First-principles data

[DFT-LDA] Mg2Cd6S3Se5 (space group Cm): orientationally averaged effective hole mass (harmonic average) = 0.353 m_e
[DFT (PBE)] ordered Mg0.5Zn0.5Se (space group P3m1): orientationally averaged effective hole mass (harmonic average) = 0.346 m_e
[DFT (PBEsol)] ordered LiScTe0.5Se1.5 (space group R3m): orientationally averaged effective hole mass (harmonic average) = 0.808 m_e
[r²SCAN+D3(BJ)] ZrPtS2Se2 (space group Pm): orientationally averaged effective hole mass (harmonic average) = 0.762 m_e
[DFT (PBEsol)] RbLuOS (space group R3m): orientationally averaged effective hole mass (harmonic average) = 0.536 m_e
[DFT (PBE)] NaBiO2 (space group I4_1/amd): orientationally averaged effective hole mass (harmonic average) = 0.255 m_e
[DFT-LDA] CsKNaAlH6 (space group F-43m): orientationally averaged effective hole mass (harmonic average) = 0.351 m_e, arithmetic mean of the Voigt and Reuss shear moduli = 19.40 GPa, aggregate Young's modulus Y (VRH) = 49.03 GPa, ω_max(Γ) of the simulation cell = 1530 1/cm, ΔE_mix vs. Fm-3m Cs2NaAlH6 and Fm-3m K2NaAlH6 = 14.26 meV atom⁻¹, νH = 0.264
[DFT (PBE)] ScInGe2O7 (space group C2): orientationally averaged effective hole mass (harmonic average) = 1.527 m_e, arithmetic mean of the Voigt and Reuss shear moduli = 49.68 GPa, aggregate Young's modulus Y (VRH) = 132.7 GPa, ω_max(Γ) of the simulation cell = 928.4 1/cm
[DFT (PBE)] K2TaNbO6 (space group Fm-3m) (remark: doubtful): orientationally averaged effective hole mass (harmonic average) = 1.536 m_e
[DFT (PBE)] LaGe2TaO8 (space group I-4m2) (remark: doubtful): orientationally averaged effective hole mass (harmonic average) = 0.883 m_e
[DFT-LDA] W2S3Se (space group Cm), sheet, 3 layers: orientationally averaged effective hole mass (harmonic average) = 0.776 m_e
[DFT (PBEsol)] Cu3VSeS3 (space group R3m): orientationally averaged effective hole mass (harmonic average) = 0.693 m_e
[rev-vdW-DF2] β-anhydrous magnesium chloride, atomically thin sheet, 3-layer slab: orientationally averaged effective hole mass (harmonic average) = 5.150 m_e
[PBE+D3(BJ)] ordered Sn0.75Ge0.25S2 (space group P2/m): orientationally averaged effective hole mass (harmonic average) = 0.772 m_e
[PBE+D3(BJ)] ordered Na0.5Li0.5Se0.5S0.5 (space group P3m1): orientationally averaged effective hole mass (harmonic average) = 1.339 m_e
[vdW-DF-C09] ordered H2Mg0.5Cd0.5O2 (space group C2/m) (remark: doubtful): orientationally averaged effective hole mass (harmonic average) = 1.152 m_e
[DFT (PBE)] Zr2O2STe (space group P21): orientationally averaged effective hole mass (harmonic average) = 0.585 m_e
[r2SCAN meta-GGA] Na9Sb2P (space group Immm) (remark: doubtful): orientationally averaged effective hole mass (harmonic average) = 0.327 m_e
[GLLB-SC] Zn4Se2STe (space group Pmm2) (remark: doubtful): orientationally averaged effective hole mass (harmonic average) = 0.466 m_e
[rVV10] molybdomenite (lead(II) selenite), atomically thin sheet, 3-layer slab (remark: doubtful): orientationally averaged effective hole mass (harmonic average) = 2.671 m_e
[revPBE] Mg2Cd3ZnO6 (space group C2/m) (remark: doubtful): orientationally averaged effective hole mass (harmonic average) = 0.953 m_e
[DFT-LDA] ordered Sn0.5Ge0.5S0.5Se0.5 (space group R3m): orientationally averaged effective hole mass (harmonic average) = 0.264 m_e
[DFT (PBE)] SiS2O6 (space group P2_1/c) (remark: doubtful): orientationally averaged effective hole mass (harmonic average) = 4.297 m_e
[rev-vdW-DF2] GeTiO3 (space group R-3), atomically thin sheet, 2-layer slab: orientationally averaged effective hole mass (harmonic average) = 0.746 m_e